Calculated properties

## (112̄0)-oriented hexagonal Mn₃N surface (P6̄m2, No. 187), t_film = 6.4 Å
HSE06 results
calculated bandgap energy: 0.0 eV

## (110)-oriented orthorhombic FeIr₂Rh surface (Pmm2, No. 25), t_film = 4.3 Å
PBEsol results
remark: not the ground state
calculated bandgap energy: 0.0 eV

## monoclinic SnTiNb₂S₈ (C2, No. 5)
LDA results
calculated bandgap energy: 0.0 eV

## rhombohedral MoPd₄ (R3̄m, No. 166)
HSE06 results
calculated bandgap energy: 0.0 eV

## (010)-oriented monoclinic SrH₂PbO₂Br₂ surface (Cm, No. 8), t_film = 8.1 Å
HSE06 results
calculated bandgap energy: 4.4 eV

## (100)-oriented tetragonal SrPdSb surface (I4₁md, No. 109), t_film = 4.5 Å
HSE06 results
calculated bandgap energy: 0.0 eV

## (112̄0)-oriented trigonal Ba₂Zn₂O₂SeTe surface (P3m1, No. 156), t_film = 8.4 Å
r2SCAN results
calculated bandgap energy: 2.6 eV

## (010)-oriented orthorhombic WMo₂Si₆ surface (Fmmm, No. 69), t_film = 7.8 Å
HSE06 results
calculated bandgap energy: 0.0 eV

## Ir4CuAl5 (P4/mmm), (110) surface, 4.2 Å film
HSE06 results
calculated bandgap energy: 0.0 eV

## (110)-oriented orthorhombic PtAg₂Cu₃ surface (Pmmm, No. 47), t_film = 4.4 Å
r2SCAN+SOC results
calculated bandgap energy: 0.0 eV

## monoclinic Zr₄Rh₃Co (Pm, No. 6)
HSE06 results
calculated bandgap energy: 0.0 eV

## MgAl2O4 (R3m)
HSE06 results
calculated bandgap energy: 6.5 eV

## (101̄0)-oriented hexagonal Ca₃NiAl₃Si₂ surface (P6̄2m, No. 189), t_film = 17.7 Å
SCAN+rVV10 results
calculated bandgap energy: 0.0 eV

## tetragonal BeCdPb₂As₄ (I4̄2m, No. 121)
TPSS results
calculated bandgap energy: 0.0 eV

## (001)-oriented tetragonal Pd₄Ag₅ surface (I4/mmm, No. 139), t_film = 6.0 Å
HSE12s results
calculated bandgap energy: 0.0 eV

## LiInSi2O6 (C2/c), (001) surface, 5.1 Å film
PBEsol results
calculated bandgap energy: 1.3 eV